When the Ge-O• defect near the GeO2/Ge(001) interface in interface model 2 (4.3 Å into the amorphous GeO2 from interface 2) is calculated with HISS (remark: one site in one model; one charge is only metastable; the same calculation in HSE06 missed its lab check), the thermodynamic transition level ε(0/-1) relative to the Ge valence band maximum is -0.76 eV. When a Ge dangling bond back-bonded to three Ge atoms near the Al2O3/Ge(001) interface (0.3 Å into the Ge from interface 1, the upper (001) face of Ge against Al2O3) is calculated with HISS (remark: one site in one model; one charge is only metastable; includes a wider rearrangement of the stack; the same calculation in HSE06 failed its lab check on Si and SiC), the thermodynamic transition level ε(+1/-1) relative to the Ge valence band maximum is 1.18 eV.